DFT results

r²SCAN+rVV10 gives TlMgAlBr7 (#147) a calculated density of 4.47 g/cm3, an energy above the convex hull of competing phases of 70 meV/atom and an atomisation energy per atom of 3.00 eV atom⁻¹.

r²SCAN+rVV10 predicts that NpAsTe (#139) has a calculated density of 9.47 g/cm3, an energy above the convex hull of competing phases of -84 meV/atom, an atomisation energy per atom of 4.63 eV atom⁻¹ and an electronic density of states at the Fermi level N(EF) of 0.40 per eV per atom.

r²SCAN gives Zr6CdPb (P-6m2) a calculated density of 7.97 g/cm3, an atomisation energy per atom of 4.90 eV atom⁻¹ and an electronic density of states at the Fermi level N(EF) of 0.56 per eV per atom.

r²SCAN+U gives GaCrWO6 (#60) a calculated density of 7.23 g/cm3 and an energy above the convex hull of competing phases of 28 meV/atom.